As substituting for Ga near the interface between Al₂O₃ and As-terminated GaAs(001), 2.5 Å toward the GaAs interior from interface 2, at the lower, As-terminated (001) face of GaAs against Al₂O₃, 4 As neighbour shell by HISS (remark: one site in one model; the same calculation in HSE06 missed its lab check) => +2/0 CTL relative to the GaAs VBM 0.32 eV